Computed values

| Crystal | Symmetry | Case | Theory | Result |
|---|---|---|---|---|
| Sr$_2$CuO$_3$ | Immm, No. 71 | Na$_\text{Sr}$ defect, 1 of 10 replaced | MACE-MPA-0 (machine-learned potential) | substitutional energy 2.9 eV |
| ordered CaGa$_3$Si$_{0.5}$Ge$_{0.5}$ | Amm2, No. 38 | - | DFT (r2SCAN) | formation enthalpy -0.3 eV/atom |